Calculated properties

mercury lead bromide (HgPb2Br4) (space group C2/m), (001) facet, film thickness 21.7 Å / HSE12s / calculated electronic band gap 2.48 eV
Ag2SeTe2 (space group C2/m) / DFT-HSE06 / calculated electronic band gap 0.00 eV
cesium vanadium sulfide (CsVS2) (space group C2/c), (100) facet, film thickness 10.2 Å / DFT-r2SCAN / calculated electronic band gap 0.00 eV
potassium plutonium chloride (K2PuCl6) (space group C2/m), (110) facet, film thickness 17.6 Å / DFT-HSE06 / calculated electronic band gap 3.05 eV